Computed values

At the r²SCAN level, a thin film exposing the (110) face of Rh5CoAl4 (about 8 Å thick, with Cu for the outermost Al) shows a net spin moment of 0.41 μ_B/atom.

According to PBEsol, a Sr-for-Ca substitution (SrCa) in Ca2LaIn9 in P4/mmm, tetragonal (1 in 4) has a near-Fermi-level density of states (DOS, window half-width ≈ 0.4 eV) of 0.504 states/eV per atom.

According to PBEsol, KLaSSe in R3m, rhombohedral has a softest optical mode frequency at q = 0 (negative if unstable) of 93.40 cm-1.

According to r²SCAN, a neutral Sb monovacancy (VSb) in ScSbO4 in P21/c, monoclinic (24-atom cell) (remark: doubtful) has a calculated max. energy gap near EF of 1.656 eV.

At the HISS+SOC level, the (11-20) surface of Mg2STe in R3m, rhombohedral (10.6 Å film) shows an EA of 2.92 eV.

At the r2SCAN+D3(BJ) level, the (100) surface of SrAg2GaS4 in I-42m (10.1 Å film) (remark: doubtful: the cells may differ in a second way, such as a distortion that only some of them made, so their differences needn't come from the stated change) shows a near-Fermi-level density of states (DOS, window half-width ≈ 0.2 eV) of 0.420 states/eV per atom.

At the HLE17 level, the (11-20) surface of KNCO in R3m, rhombohedral (10.4 Å film) shows an EA of 1.49 eV.

At the HSE12s level, the (10-10) surface of ScHfP2 in R-3m, rhombohedral (10.6 Å film) shows a calculated Eg of 0.00 eV.

According to optB88-vdW, a neutral Sb monovacancy (VSb) in Cr3Si-type Nb3Sb (32-atom cell) has a near-Fermi-level density of states (DOS, window half-width ≈ 0.4 eV) of 0.986 states/eV per atom.

According to PBEsol, the (11-20) surface of MgBe2Zn2S5 in R3m, rhombohedral (7.3 Å film) has an EA of 3.16 eV.

At the PBEsol level, a neutral Zr interstitial in Zr2C in P-3m1 (27-atom cell, C-rich) shows an energy of formation of 5.87 eV.

According to vdW-DF2, Ga substituting for Sn in ZnSnF6 in R-3 (1 in 4) has a net μ_spin per cell of 1 μ_B and a maximum spin magnetic moment on a single atom of 0.131 μ_B.